Calculated properties

Calculations on an N atom (bonded to 3 Si of the surface) of reacted NF3 (split into N (on Si) and 3 × F (on Si)) on pristine p(2×2)-reconstructed Si(100) with buckled dimers (0.85 nm⁻² coverage) with PBEsol ΔSCF on r2SCAN+rVV10 geometries (remark: other products may be lower) yield an EB(N 1s) (adsorbate-free surface E_vac = 0, calibrated to one experimental line) of 402.46 eV.

Calculations on dissociative electron attachment to gas-phase CrCl producing Cr⁻ and Cl with PBE0-D3(BJ)//ωB97X-D3(BJ) (remark: not checked against measurements) yield a 0 K thermochemical threshold energy of 3.44 eV.

With r2SCAN-D4//ωB97X-D3(BJ), we obtain for the product complex of the gas-phase ligand exchange Pt(acac)2 + BH3 → PtH(acac) + BH2OC(CH3)(CHC(CH3)(O)) (singlet; acac: acetylacetonate) (remark: not checked against measurements) an enthalpy relative to the separated reactants at 298 K of -149.2 kJ/mol.

With DFT (r2SCAN), we obtain for a Ga atom (bonded to 5 O; 3.25 Å from the defect) at interstitial H (charge -1; as a hydroxyl; nearest metals In at 2.6 Å, In at 2.7 Å, In at 2.8 Å, In at 2.9 Å and In at 3.1 Å) in amorphous indium gallium oxide with an atomic In:Ga ratio of 3:1 (remark: not checked against measurements; a learned potential made the glass; it may ionize in a larger cell; metals trap two of the electrons, and in HSE06 such forms are almost never as stable as charge +1; without the cell's charged background, about 0.2 eV higher per unit of positive charge; with the core hole its sign may differ) a Ga 1s BE shift (initial state only) vs. mean Ga BE of the defect-free film of 0.02 eV and a Ga 1s binding energy shift in the initial-state approximation, relative to the same atom without the defect of -0.01 eV.

With r2SCAN ΔSCF on r2SCAN+rVV10 geometries, we obtain for a C atom (in CO; bonded to O, and to Ni of the surface) of reacted COS (split into CO (on Ni) and S (on Al and Ni)) on NiAl(110) (clean surface) (1.08 nm⁻² coverage) (remark: its lab check passed, but had no case like this; other products may be lower) a binding energy of the C 1s photoemission line (zero at the Fermi level, calibrated using one measured line) of 286.18 eV.

Calculations on a Zn atom (bonded to 4 O; 3.31 Å from the defect) at interstitial H (charge +1; as a hydroxyl; nearest metals Ga at 2.3 Å, Ga at 2.4 Å, Zn at 2.6 Å, Zn at 2.6 Å and Ga at 2.9 Å) in am-InGaZnO4 with DFT (r2SCAN) (remark: not checked against measurements; a learned potential made the glass; without the cell's charged background, about 0.2 eV higher per unit of positive charge; with the core hole its sign may differ) yield a Zn 1s BE shift (initial state only) vs. mean Zn BE of the defect-free film of -0.08 eV and a Zn 1s binding energy shift in the initial-state approximation, relative to the same atom without the defect of 0.01 eV.

Calculations on the gas-phase dissociative ionization e⁻ + Ru(CO)3(py) → Ru(CO)3⁺ + pyridine + 2 e⁻ (py: pyridine) with r2SCAN-D4//ωB97X-D3(BJ) (remark: not checked against measurements) yield a 0 K thermochemical threshold energy of 9.40 eV.

Calculations on the WFCl3 + Cl⁺ dissociation channel of isolated WFCl4⁺ with ωB97M-V//ωB97X-D3(BJ) (remark: not checked against measurements) yield a dissociation energy (T = 0 K) of 7.11 eV.